Calculated properties

crystal & theory & distance to the closest Rh atom at the transition state for the easiest surface hop [angstrom] & saddle-point height over the outermost atom of the clean surface, lowest-energy hopping path [angstrom] & net atomic charge from Bader analysis at the saddle of the easiest hop [e] & adatom local spin magnetic moment, magnitude, by Hirshfeld analysis at the saddle of the minimum-barrier hop [μB] \\
\hline
a single Na adatom on Rh(111) & GGA-PBEsol & 2.88 & 2.53 & 0.83 & 0.00 \\